Calculated properties

We ran r2SCAN+rVV10 on (2,4-dimethylpentadienyl)(ethylcyclopentadienyl)ruthenium adsorbed on a full inhibitor layer of acetic acid (bound by AcOH → C2H3O2* + ½ H2; 6.7 per nm²) on clean Cu(111) (A = 1.48 nm² per cell) and found that its shortest distance from the molecule's C to an inhibitor's H is 2.70 Å, its height of the precursor's Ru above the undisturbed layer's top heavy atom is 4.6 Å and its net Bader charge of the adsorbed molecule is 0.01 e.
When Mo(CO)6 adsorbed on a full inhibitor layer of HCOOH (bound by HCOOH → CHO2* + ½ H2; 5.6 per nm²) on TiN(100) (clean surface) (A = 1.78 nm² per cell) is calculated with r2SCAN+rVV10 (remark: its electronic state is in doubt), the shortest distance from the molecule's C to an inhibitor's H is 2.70 Å, the height of the precursor's Mo above the undisturbed layer's top heavy atom is 3.9 Å and the net Bader charge of the adsorbed molecule is -0.01 e.